First-principles data

Crystal, Case, Functional, Remark, Thermochemical threshold energy at 0 K [eV]
gas-phase dissociative electron attachment e⁻ + HfCp(OH) → HfCp⁻ + OH, -, ωB97M-V//ωB97X-D3(BJ), not checked against measurements; spin-contaminated, 5.52
gas-phase dissociative electron attachment e⁻ + Ga(NMe2) → Ga⁻ + NMe2, -, ωB97M-V//ωB97X-D3(BJ), not checked against measurements; an atom's spin-orbit lowering may be too small, 2.89
electron-impact ion-pair formation from gas-phase SiHCl2I giving SiHCl2⁺ and I⁻, -, ωB97M-V//ωB97X-D3(BJ), not checked against measurements, 7.88
dissociative ionization of gas-phase PdOBr by electron impact to give PdBr⁺ + O + 2e⁻, -, B2GP-PLYP-D3(BJ)//ωB97X-D3(BJ), not checked against measurements, 11.62
"dissociative electron ionisation of isolated Ru(CO)2(N2) (products: Ru(CO)(N2), CO⁺, 2 e⁻)", -, B2GP-PLYP-D3(BJ)//ωB97X-D3(BJ), not checked against measurements, 16.12
the gas-phase dissociative ionization e⁻ + InCl2(StBu) → InCl(StBu)⁺ + Cl + 2 e⁻, -, r²SCAN-D4//ωB97X-D3(BJ), not checked against measurements, 10.86
gas-phase dissociative electron attachment e⁻ + InMe(vinyl) → In(vinyl) + CH3⁻, -, PBE0-D3(BJ)//ωB97X-D3(BJ), not checked against measurements, 1.16
gas-phase dissociative electron attachment e⁻ + NMe2Pr → CH2NMe2 + C2H5⁻, "parent molecule: N,N-dimethylpropylamine", CCSD(T)//ωB97X-D3(BJ), not checked against measurements, 3.62
the gas-phase dissociative ionization e⁻ + MoCl4(NEt2) → MoCl4 + NEt2⁺ (rearranged) + 2 e⁻, -, r²SCAN-D4//ωB97X-D3(BJ), not checked against measurements, 7.07
gas-phase dissociative ionization e⁻ + SeCl(OiPr) → SeCl⁺ + OiPr + 2 e⁻, -, r²SCAN-D4//ωB97X-D3(BJ), not checked against measurements, 11.52
electron-impact ion-pair formation from gas-phase NOI giving NI⁺ and O⁻, -, B2GP-PLYP-D3(BJ)//ωB97X-D3(BJ), not checked against measurements, 14.01
"dissociative (e,2e) reaction of gas-phase HfHF2 leading to neutral HfHF and the F⁺ ion", -, r²SCAN-D4//ωB97X-D3(BJ), not checked against measurements, 24.70